Task: estimate the r2SCAN with semicore states result for a Ga atom (bonded to 4 O at 1.84 to 1.89 Å) (the higher in coupling of 2 such) in non-crystalline In-Ga oxide of metal composition In:Ga = 1:5 (quenched structure 1, no defects) (remark: such values missed their lab check; a learned potential made the glass).
Answer: gallium-71 quadrupolar coupling C_Q 11.1 MHz

Task: estimate the harmonic transition-state theory on RPBE//rev-vdW-DF2 result for the surface reaction Al(CH3)BrCl_ads → AlBrCl_ads + CH3_ads at the Al/Sc-terminated (111) surface of Al3Sc.
Answer: base-10 logarithm of the forward reaction rate constant in s⁻¹ at 200 °C 2.5, base-10 logarithm of the forward reaction rate constant in s⁻¹ at 300 °C 4.2, base-10 logarithm of the forward reaction rate constant in s⁻¹ at 400 °C 5.4, log10(k_rev/s⁻¹) at 300 °C, per site at unit coverages 7.3 and log10 of the reaction probability per incident gas molecule at 300 °C -5.5

Task: estimate the optB88-vdW//rev-vdW-DF2 result for the reaction Mo(C6H6)2* + O* → Mo(cyclo[CCHCHCHCHCH])(C6H6)* + OH* on Mo(110) precovered with 9.1 O per nm² (lateral cell area: 1.75 nm²) (remark: the same calculation in rev-vdW-DF2 missed its lab check on clean surfaces' barriers; the barrier may be far too high, as the path may not begin at the reactant's lowest pose; the clean surface's cell may differ in width).
Answer: transition-state destabilisation relative to the clean surface, both energies referenced to the gas (positive = less stable) 1.03 eV

Task: estimate the r2SCAN+rVV10//rev-vdW-DF2 result for AlHCl2* dissociation to AlHCl* + Cl* at the (0001) surface of ruthenium (remark: this method puts whole depositions too far uphill).
Answer: Δ_rE for separately adsorbed species -0.38 eV

Task: estimate the scalar-relativistic MP2 result for an isolated pair of neutral Mg and Sr atoms (lowest electronic state found, head-on collision, by centre-of-mass energy) (remark: not checked against measurements).
Answer: minimum approach distance at an energy of 1 eV 2.841 Å, minimum approach distance at an energy of 3 eV 2.376 Å, minimum approach distance at an energy of 100 eV 0.997 Å, minimum approach distance at an energy of 300 eV 0.717 Å, minimum approach distance at an energy of 1000 eV 0.4927 Å and minimum approach distance at an energy of 3000 eV 0.3207 Å

Q: What does LAK + Boltzmann transport with a constant mean free path give for orthorhombic PdYSi [Pmmn] (relaxed using the r2SCAN functional, a the shortest axis and b the longest) (remark: the same calculation in r2SCAN missed its lab check; a component's sign depends on the scattering that is assumed; so anisotropic that a polycrystal's value can lie far from the mean)?
A: The ordinary Hall effect (OHE) coefficient in a weak a-axis magnetic field at 295 K (negative for electrons) is -0.212 ×10⁻¹⁰ m³/C, the normal Hall coefficient at 295 K (low field along b, negative for n-type conduction) is 8.71 ×10⁻¹⁰ m³/C, the ordinary part of the weak-field Hall coefficient at 295 K for H//c (R_H < 0 if electron-like) is 3.97 ×10⁻¹⁰ m³/C and the ordinary Hall coefficient R_0 in the weak-field limit at 295 K, averaged over directions (negative for electron-like carriers) is 4.15 ×10⁻¹⁰ m³/C.

Q: What does BEEF-vdW on rev-vdW-DF2 geometries give for an ordered monolayer of the phosphonic acid C2H7O3P (R-PO(OH)2 → RPO3H* + H*, R = ethyl, H* on a surface anion) on bare (-111) surface of the monoclinic polymorph of HfO2 (molecular coverage 4.58 nm⁻², 2 per periodic cell) (remark: not checked against measurements; a proton has passed between the heads, so the equation gives their average form)?
A: The SAM formation energy per molecule vs the unfunctionalized surface and gas-phase precursor (negative if exothermic) is -2.24 eV.

Task: estimate the HSE06 on r2SCAN geometries result for an O atom (bonded to 1 In, 1 Ga and 2 Zn at 1.88 to 2.17 Å) in amorphous 2:1:3 indium-gallium-zinc oxide (quenched structure 2, no defects) (remark: such values missed their lab check; a learned potential made the glass).
Answer: ¹⁷O QCC (C_Q) -4.36 MHz

Q: What does harmonic transition-state theory on rev-vdW-DF2 give for CH2NH_ads → CHNH_ads + H_ads on silicon-terminated tetragonal MoSi2(112) (remark: this method missed its lab check on barriers)?
A: The base-10 logarithm of the forward reaction rate constant in s⁻¹ at 200 °C is 2.3, the base-10 logarithm of the forward reaction rate constant in s⁻¹ at 300 °C is 4.1, the base-10 logarithm of the forward reaction rate constant in s⁻¹ at 400 °C is 5.5, the log10(k_rev/s⁻¹) at 300 °C, per site at unit coverages is 5.9 and the log10 of the reaction probability per incident gas molecule at 300 °C is 0.0.

Task: estimate the r2SCAN+rVV10 result for aluminum- and gadolinium-doped Pca2_1 ZrO2 with the two dopants on 6.25% and 6.25% of the cation sites respectively and 3.12% of the O sites vacant for charge compensation (zero pressure, one Zr28Al2Gd2O62 SQS) (remark: a more distorted form of the stress-free polar phase is lower).
Answer: mean atomic charge of Al from Bader analysis 2.58 e, mean atomic charge of Zr from Bader analysis 2.68 e, mean atomic charge of Gd from Bader analysis 2.19 e and mean atomic charge of O from Bader analysis -1.36 e

Task: estimate the RPBE//r2SCAN+rVV10 result for the etch step *TiF2 + HF(g) → *TiF2-F + H (on 1 O) (HF splitting its H-F bond; once the site has reacted with 2 HF) on unmodified anatase TiO2(101) (A = 1.16 nm² per surface cell) (remark: not checked against measurements; other bonds change too).
Answer: net energy change ΔE from infinitely separated reactants to the lowest-energy product structure found for the same dissociation (whether or not bonded as in the equation) -0.85 eV

Task: estimate the r2SCAN result for SiGe (F-43m) with 6.25% of the Si atoms replaced by Ga (1.5×10²¹ cm⁻³) (ordered alloy supercell, periodic charge-neutral doping, pristine r2SCAN lattice constants, SOC not included) (remark: not checked against measurements).
Answer: position of the L conduction-band minimum relative to E_c before doping 0.421 eV and L-valley energy relative to the conduction band edge (doped minus undoped) 0.017 eV

Task: estimate the PBEsol result for a coherent rutile TiO2/SiO2 multilayer with periodic (100) stacking (1 and 1 cation planes in turn, stress-free, space group Cmmm, the ideal rutile cell's axes, single domain at 0 K and fixed strain) (remark: the same calculation in r2SCAN+rVV10 missed its lab check; undoped rutile TiO2 comes out much too soft).
Answer: secant permittivity along the layer normal between ±1 MV/cm 27.3, change in cross-plane polarization from 0 to 1 MV/cm 2.33 μC/cm² and stored energy density ∫E dP from 0 to 1 MV/cm normal to the layers 1.16 J/cm³

Q: What does HSE06-D3//r2SCAN+rVV10 give for SiF4 adsorbed on Si(100)-(2×1), with one OH and one H on each dimer, and every OH on the same side of the row (coverage 0.85 per nm², intact) (remark: not checked against measurements)?
A: The energy of adsorption, negative when adsorption is favorable is -0.39 eV.

Q: What does HSE06-D3(BJ)//r2SCAN+rVV10 give for the etch step (*O)SiF3 + HF(g) → *OH + SiF4(g) (HF breaking the last Si-O back bond) on low-cristobalite SiO2(101) carrying 4.9 single silanol (≡Si–OH) sites per nm² (1.63 nm² slab model)?
A: The computed thin-slab bandgap (before the etch step, surface states included) is 7.75 eV, the E_HOMO (slab, before reaction, vs. vacuum) is -9.20 eV, the position of the slab's lowest empty level prior to reaction, with the vacuum level set to zero is -1.45 eV, the computed band gap of the thin slab at the transition state, including surface states is 7.82 eV, the computed gap between the highest occupied and lowest unoccupied levels of the thin slab, surface states included, after the step and loss of any gaseous product is 7.76 eV and the E_HOMO − E_vac of the slab (after the step, any gaseous product desorbed) is -9.22 eV.

Q: What does ωB97M-V//ωB97X-D3(BJ) give for the gas-phase dissociative electron attachment e⁻ + Hdmae → (CH3)2NCHCH2OH + H⁻ (parent molecule: 2-dimethylaminoethanol) (remark: not checked against measurements)?
A: The 0 K thermochemical threshold energy is 3.09 eV.